First-principles data

| compound | case | functional | remark | result |
|---|---|---|---|---|
| SiO$_{2}$(101) (α-cristobalite, 4.9 single silanols/nm²) | band of the Si-O stretch of OH bonded to Si (mixed with the motion of the slab's own bonds; the higher in wavenumber of 2 such; one mode per cell) at the reacting site after the step O-SiH2I* + H2O → O-SiH2(OH)* + HI (earlier: SiH2I2 binds at O-H and loses I as HI), cell area 1.6 nm² | r2SCAN+rVV10 | the product may have lower forms | average length of the stretching bonds 1.622 Å; interatomic force constant along the bond axis, from the Cartesian Hessian 27.4 eV/Å²; contrib. of named motion to band 62 % |
| hydroxylated m-HfO$_{2}$($\bar{1}$11) with 2.3 terminal and 2.3 bridging OH groups per nm² | band of the symmetric Si-C stretch of CH3 bonded to Si (one mode per cell) at the reacting site after the step O-H* + SiMe3(NMe2) → O-SiMe3* + HNMe2, cell area 1.3 nm² | PBEsol | the product may have lower forms | average length of the stretching bonds 1.871 Å |
| β-Si$_{3}$N$_{4}$(0001) covered with NH$_{2}$ (6.0 nm⁻²) and NH (6.0 nm⁻²) | band of the symmetric C-H stretch of CH3 bonded to Si (2 modes per cell) at the reacting site after the step N-H* + SiMe3(NMe2) → N-SiMe2(NMe2)* + CH4, cell area 1.5 nm² | r2SCAN+rVV10 | the product may have lower forms | average length of the stretching bonds 1.095 Å; interatomic force constant along the bond axis, from the Cartesian Hessian 29.8 eV/Å² |
| otherwise H-terminated Si(001)-2×1 | band of the Si-H stretch of SiH bonded to Cl and two Si (one mode per cell) at the reacting site before the step Cl* + H* → HCl(g) (with both atoms from the first of two neighbouring top atoms that aren't dimerised (SiH-Cl and GeH-H); each site atom also has an outer H), cell area 2.4 nm² | rev-vdW-DF2 | - | average length of the stretching bonds 1.503 Å |
| otherwise H-covered Ge(110) | band of the Ge-H stretch of GeH bonded to three Ge (one mode per cell) at the reacting site after the step GeH3* → GeH* + H2(g) (at two bonded surface atoms (Ge-GeH3 and Ge-H)), 1.4 nm² cell | r2SCAN+rVV10 | the product may have lower forms | average length of the stretching bonds 1.540 Å; interatomic force constant along the bond axis, from the Cartesian Hessian 15.1 eV/Å² |
| amorphous InGaZnO4 with 6.9 OH per nm² | band of the Ga-O stretch of OH bonded to Ga (mixed with the bend of OH bonded to two Zn; the lower in wavenumber of 2 such; one mode per cell), 1.2 nm² cell | r2SCAN+rVV10 | one small patch, and a learned potential made the glass | average length of the stretching bonds 1.824 Å; interatomic force constant along the bond axis, from the Cartesian Hessian 16.5 eV/Å²; contrib. of named motion to band 49 % |
| H-passivated Si$_{0.5}$Ge$_{0.5}$(100)-2×1 surface with one H atom per dimer atom | band of the Ge-H stretch of GeH bonded to Ge and two Si (one mode per cell) at the reacting site before the step Si-H* + HfCl4 → Si-HfCl3* + HCl, cell area 1.2 nm² | PBEsol | one random arrangement of the alloy | average length of the stretching bonds 1.547 Å |
| hydroxyl-covered (0001) face of alpha-Al$_{2}$O$_{3}$ with 15.3 bridged OH groups/nm² | band of the antisymmetric Mo-F stretch of F bonded to Mo (mixed with the skeletal bend at Al bonded to six O; one mode per cell) at the reacting site after the step O-H* + O-MoF5* → (O)2MoF4* + HF (earlier: MoF6 binds at O-H and loses F as HF), cell area 1.4 nm² | r2SCAN+rVV10 | the product may have lower forms | average length of the stretching bonds 1.922 Å; interatomic force constant along the bond axis, from the Cartesian Hessian 14.5 eV/Å² |
| clean Cu(111) surface | band of the symmetric C-H stretch of CH3 bonded to C (one mode per cell) at the reacting site after the step EtSH → SEt* + H* (EtSH dissociates at a bond to H), cell area 0.9 nm² | r2SCAN+rVV10 | the product may have lower forms | average length of the stretching bonds 1.096 Å; interatomic force constant along the bond axis, from the Cartesian Hessian 29.0 eV/Å² |
| clean Ru(0001) surface | band of the C-H stretch of CH3 bonded to N (the highest in wavenumber of 5 such; one mode per cell) at the reacting site after the step Hf(NMe2)4 → Hf(NMe2)3* + NMe2*, cell area 1.0 nm² | rev-vdW-DF2 | the product may have lower forms | average length of the stretching bonds 1.098 Å |